Simulation summary

* a free-standing (001) film of 6 cation layers cut from monoclinic (P21/c) HfO2, 2×1 cell, bare, doped with 1 Ca for Hf and 1 O vacancy per 53 Å² cell, dopants in the middle layers: r2SCAN+rVV10 (remark: not checked against measurements) ⟨ECoN⟩ of Ca 5.8, average Ca–ligand distance in the first coordination shell 2.275 Å, mean Ca Bader charge 1.57 e, smallest separation between calcium and a vacant oxygen site 2.01 Å, average change in bond vectors far from the dopants 0.04 Å